{"formula": "cleavage of the Si–O bond by H3PO4 in water for the SiF3-OSi(OH)3 cluster model of SiO2", "case": "explicit solvation by 3 further H2O, 1 mol dm⁻³ etchant, associative mechanism as an alternative to the lowest route found", "xc": "r2SCAN-D4/SMD//B3LYP-D4", "remark": "this method missed its lab check", "ΔG‡(25 °C, largest rise from reactants or any earlier minimum) [kJ mol⁻¹]": 52.8}
{"formula": "gaseous tantalum pentaiodide (TaI5)", "case": "Ta atom (bonded to 5 I), single molecule in vacuum", "xc": "r2SCAN on r2SCAN+rVV10 geometries", "ground-state Bader charge of Ta [e]": 1.82, "Bader charge on core-ionised Ta, counting the hole's positive charge [e]": 1.31}
{"formula": "amorphous InGaZnO4 cooled from the melt at 270 K/ps", "case": "O atom (bonded to 1 In and 3 Zn; 3.28 Å from the defect) at an O vacancy holding one H (charge +1; as H on metal; the missing O was bonded to 1 In, 1 Ga and 2 Zn; nearest metals Zn at 1.6 Å, In at 2.2 Å, Zn at 2.6 Å, Ga at 3.1 Å and In at 3.4 Å)", "xc": "r2SCAN", "remark": "such values missed their lab check; a learned potential made the glass; includes a lasting rearrangement of the glass", "¹⁷O quadrupolar coupling constant C_Q [MHz]": 2.06, "electric field gradient asymmetry parameter": 0.16}
{"formula": "amorphous HfO2 with 6.7 OH per nm²", "case": "reaction [C2F3O2]* + HfCl4 → Cl* + [C2F3O2]HfCl3* at a full inhibitor layer of CF3COOH (bound by CF3COOH + OH* → C2O2F3* + H2O; 4.2 per nm²), less one molecule per cell,, 1.19 nm² cell", "xc": "rev-vdW-DF2//r2SCAN+rVV10", "remark": "not checked against measurements; an unconfirmed saddle; one patch of a glass that a learned potential made", "transition-state energy relative to the separated reactants [eV]": 0.19, "activation barrier from the adsorbed state [eV]": 0.72}
{"formula": "tetragonal (P42/nmc) Hf0.5Zr0.5O2 with Ga on 6.25% of the cation sites and compensating vacancies on 1.56% of the O sites", "case": "clamped to the polar phase's (111) plane at -2% biaxial strain, in its own lowest orientation, one quasi-random Hf15Zr15Ga2O63 cell", "xc": "r2SCAN+rVV10", "remark": "not checked against measurements; the tetragonal cell is distorted, and is tetragonal only on average", "short lattice constant of the pseudocubic cell [Å]": 5.063, "pseudocubic lattice parameter b_pc, with a_pc ≤ b_pc ≤ c_pc [Å]": 5.079, "longest pseudocubic lattice parameter [Å]": 5.176}
{"formula": "bcc Mo Σ17 (1 -5 5)/(-7 -1 1) asymmetric grain boundary (61.9°) with interstitial C", "case": "number 34 of 64 candidate sites, most stable first, ranked by a machine-learned force field, solute areal density 0.71 nm⁻²", "xc": "LAK + Landauer transport", "remark": "the same calculation in r2SCAN missed its lab check on pure metals' clean boundaries; may depend on the cell's size", "solute contribution to the specific grain boundary resistance [fΩ m²]": -0.034, "specific resistance (resistance × area) [fΩ m²]": 0.990, "mean probability of electron backscattering into the (1 -5 5) grain for incidence from that grain [%]": 52.2, "mean probability of electron backscattering into the (-7 -1 1) grain for incidence from that grain [%]": 54.9, "Landauer conductance divided by cross-sectional area [×10¹⁵ S/m²]": 0.5407}
{"formula": "diamond-cubic Ge", "case": "lithium in an interstitial position (Li_{i}), in the q = +1 charge state", "xc": "HSE06 (partly with r2SCAN force constants) + T-matrix", "remark": "not checked against measurements", "phonon-scattering resonance frequency f_res [THz]": 3.7}
{"formula": "amorphous SiO2 surface with 4.1 F atoms per nm²", "case": "reaction F* + BuSH → SBu* + HF (BuSH = butanethiol), A = 1.45 nm² per cell", "xc": "optB88-vdW//r2SCAN+rVV10", "remark": "not checked against measurements; one patch of a glass that a learned potential made; the slab has a lower form", "reaction energy before product desorption, relative to the separated reactants [eV]": 0.10, "overall energy change of reaction from isolated reactants to isolated products [eV]": 0.40, "desorption energy of the gaseous by-product [eV]": 0.30}